Simulation summary

formula	symmetry	system	functional	remark	result	expt.
Na3Mg2Mo3O8	I2_13, cubic	-	r²SCAN+U	-	largest atomic moment 1.67 μB; magnetisation 0.00 T; lead of parallel spins over the best other order -115 meV per magnetic atom	-
Mn3WN4	Pmn21	-	HSE06	-	calculated least direct gap 2.84 eV	-
La2Te3	I-42d	-	r²SCAN+rVV10	-	density 6.50 g/cm³; cohesive energy 5.07 eV/atom	La2Te3 (I-43d): cohesive energy = 4.76 eV per atom (heats of formation); La2Te3 (Th3P4-defect structure, I-43d): density = 6.6 g/cm³
Sc2Be3C3	P6_3/mmc, hexagonal	-	r2SCAN	-	net moment 0.0 μB/atom	-
Ni10Co7Fe6Si7O40	P1, triclinic	-	r2SCAN	-	shear modulus 83 GPa; Young's modulus 218 GPa	-
Li2CdGe	F-43m	-	r²SCAN+D4	-	net moment 0.0 μB/atom	-
NaAgCuAuS2	Cc, monoclinic	-	HSE06	-	net moment 0.0 μB/atom	-
NbCr3C3	R3m, rhombohedral	-	r2SCAN	-	shear modulus 96 GPa; Young's modulus 244 GPa	-
YCo2Cu2Al	Cmmm	-	PBEsol	the magnetic order is undecided	net moment 0.0 μB/atom	-
Cr2WO6	P321, trigonal	-	r²SCAN+U	-	shear modulus 114 GPa; Young's modulus 290 GPa	-
CsTe3I	C2, monoclinic	-	r2SCAN	-	calculated band gap 0.6 eV	-
Gd2NbO5	P2/c, monoclinic	-	r2SCAN	-	net moment 0.0 μB/atom	-
Cr4Si3	P-31m, trigonal	-	r2SCAN	-	largest atomic moment 2.13 μB; magnetisation 0.00 T; size of the spin polarisation at Fermi level 0.00 %; lead of parallel spins over the best other order -4 meV per magnetic atom	-
MnCo2As	Fm-3m, cubic	(111) facet	r2SCAN	-	work function 4.6 eV	-
CuAl2SbO6	R3	-	r²SCAN+rVV10	-	energy of formation -2.2 eV/atom	-
V9InSn2	P4/mmm	(101) surface	r2SCAN	-	work function 3.6 eV	-
niobium oxyphosphate	Cc, monoclinic	-	r2SCAN	-	bulk modulus 67 GPa	-
AsTeCl	Pnma, orthorhombic	(102) facet	r²SCAN+rVV10	-	surface energy 0.3 J/m2	-
CuAu2TiSe4	P2_1/m, monoclinic	-	r²SCAN+rVV10	-	volume 21 Å³/atom	-
Y4Ge	P-42_1c, tetragonal	-	r2SCAN	-	energy of formation -0.3 eV/atom	-
Mo3Ni3P2S	P-62m, hexagonal	-	r2SCAN	-	net moment 0.0 μB/atom	-
LiYTeS	R3m, rhombohedral	-	r²SCAN+rVV10	-	volume 24 Å³/atom	-
CsFeMoO5	Pnna, orthorhombic	-	r2SCAN	-	calculated band gap 2.3 eV	-
Bi2PoTeSe	P2/m, monoclinic	-	r²SCAN+D4	-	bulk modulus 29 GPa	-
LaMn2SiC	Cmcm	(010) surface	r2SCAN	-	surface energy 1.5 J/m2	-
TmSc3O6	I2_12_12_1, orthorhombic	-	r2SCAN	-	energy of formation -3.9 eV/atom	-
NaFe4In2SbO12	Pmma, orthorhombic	-	r²SCANh	-	calculated band gap 2.4 eV	-
In2GePo	I-42d, tetragonal	-	r²SCAN+rVV10	-	density 6.32 g/cm³; energy above competing phases 23 meV/atom; cohesive energy 3.07 eV/atom; states at Fermi level 0.00 per eV per atom	-
HfNb5C4	C2/m, monoclinic	(001) facet	r2SCAN	-	surface energy 2.8 J/m2	-
MnInGaAlO6	Pna2_1, orthorhombic	-	r2SCAN	-	gain of the lowest order found, collinear or not, over the try's own 0.5 meV per magnetic atom; gain of a non-collinear order with the crystal held 0.0 meV per magnetic atom; gain of a non-collinear order over the lowest collinear one 0.0 meV per magnetic atom; gain of a non-coplanar order over the lowest flat or collinear one 0.0 meV per magnetic atom; lead of the lowest order, collinear or not, over parallel spins 12 meV per magnetic atom; magnetisation with spins free to turn 0.00 T	-
GeC2Br2	P-3m1, trigonal	-	r²SCAN+D4	-	net moment 0.0 μB/atom	-
CuHgO2	C2/m	start: HSE06	G0W0@HSE06	-	band gap by G0W0 from HSE06 2.99 eV; least direct gap within one spin by G0W0 from HSE06 3.02 eV; splitting of the conduction edge between the spins by G0W0 from HSE06 0.00 eV; splitting of the valence edge between the spins by G0W0 from HSE06 0.00 eV	-